Crystal, System, Functional, Remark, Thermochemical threshold energy at 0 K [eV]
the gas-phase ion-pair formation e⁻ + nPrOH → CH3CH2CH2O⁺ (rearranged) + H⁻ + e⁻, parent molecule: 1-propanol, r²SCAN-D4//ωB97X-D3(BJ), not checked against measurements, 9.70
the gas-phase dissociative electron attachment e⁻ + Ru(allyl)(cod) → Ru(allyl)⁻ + cod, "cod: 1,5-cyclooctadiene", PBE0-D3(BJ)//ωB97X-D3(BJ), not checked against measurements; a ground state's spin is unsure; lacks the spin-orbit correction, 2.76
the gas-phase dissociative electron attachment e⁻ + BMe2(NCO) → BMe2⁻ + NCO, -, ωB97M-V//ωB97X-D3(BJ), not checked against measurements, 5.84
the gas-phase dissociative ionization e⁻ + HfCl3(SMe) → HfCl3⁺ + SMe + 2 e⁻, -, CCSD(T)//ωB97X-D3(BJ), not checked against measurements, 11.68
NbF2⁺ formation from gas-phase NbF3 (e⁻ + NbF3 → NbF2⁺ + F + 2e⁻), -, r²SCAN-D4//ωB97X-D3(BJ), not checked against measurements; a ground state's spin is unsure, 14.03
"dissociative (e,2e) ionization of gas-phase WF5(SH) to SH⁺ and neutral WF5", -, PBE0-D3(BJ)//ωB97X-D3(BJ), not checked against measurements, 12.72
gas-phase electron-impact dissociative ionization VOBr3 + e⁻ → Br⁺ + VOBr2 + 2e⁻, -, ωB97M-V//ωB97X-D3(BJ), "not checked against measurements; unsure, as CCSD(T) disagrees", 14.00
gas-phase electron-impact dissociative ionization e + PtO(OH)2 → PtO(OH)⁺ + OH + 2e, -, r²SCAN-D4//ωB97X-D3(BJ), not checked against measurements, 12.04
the gas-phase dissociative ionization e⁻ + Co(MeCp)2 → Co(MeCp) + MeCp⁺ + 2 e⁻, -, r²SCAN-D4//ωB97X-D3(BJ), not checked against measurements; a ground state's spin is unsure, 11.89
free-electron attachment to gas-phase Ru(PH3) producing the atomic ruthenium anion and neutral PH3, -, ωB97M-V//ωB97X-D3(BJ), "not checked against measurements; a species has a lower, rearranged form; an atom's spin-orbit lowering may be too small", 0.31
gas-phase ion-pair formation e⁻ + PCl2(OtBu) → PCl2⁻ + OtBu⁺ (rearranged) + e⁻, -, PBE0-D3(BJ)//ωB97X-D3(BJ), not checked against measurements, 7.92
ZnCl⁻ formation through loss of neutral OH in DEA to gaseous ZnCl(OH), -, CCSD(T)//ωB97X-D3(BJ), not checked against measurements, 2.14